ScBe3AlC3(10-1) surface in P21/m, No. 11; r2SCAN; surface energy: 1.4 J/m²
GaP (thickness 0.6 um, dopant conc. 1E+15 cm-3); PBEsol; energy above the binaries: 0.0 meV per atom
AgTe3 in P4/mmm, face: (0 0 1); r2SCAN+rVV10, with faces that a learned potential relaxed and DFT didn't; formation energy of a 5 nm particle, from slabs that a learned potential relaxed and DFT didn't: 0.090 eV per atom
BaY2NiO5(101) surface in P4/mbm, No. 127, no spin; r2SCAN; surface energy: 1.4 J/m²
KRhP in P4/nmm, No. 129, compare: mixture; PBE against the same mixture; energy in PBE above the mixture of its competing phases: -11 meV per atom
ScAgPb in P63mc, No. 186; r2SCAN; density: 8.81 g/cm³; energy above competing phases: 22 meV/atom; cohesive energy: 3.57 eV/atom; states at Fermi level: 0.18 per eV per atom
MgZnO2 in R-3m, No. 166; r2SCAN; density: 5.31 g/cm³; cohesive energy: 4.47 eV/atom
rhombohedral KNbO3 in R3m; the study of doping limits (r2SCAN, against HSE06's band edges); p-type doping limit above the valence-band top: 1.16 eV; n-type doping limit below the conduction-band bottom: -0.81 eV